Simulation summary

r²SCAN gives a (110)-oriented monoclinic Li2Hf6Os5Cu2Sb6 surface (C2) (remark: may be polar) a surface energy σ of 1.65 J/m2. r²SCAN gives Cs2Na2SnSi11As10P2 (Pm) a volumetric mass density of 3.29 g cm⁻³, an energy relative to competing phases of 14 meV atom⁻¹ and a cohesive energy E_c of 3.65 eV/atom.